Crystal; Symmetry; Method; Result
LaMgNi4; F-43m; r²SCAN; "mean Bader charge (La) 1.14 e; mean Bader charge (Mg) 1.51 e; mean Bader charge (Ni) -0.66 e"
NpScSrO6; P-31c; r²SCAN; "mean Bader charge (Sr) 1.70 e; mean Bader charge (Sc) 2.09 e; mean Bader charge (Np) 2.90 e; mean Bader charge (O) -1.12 e"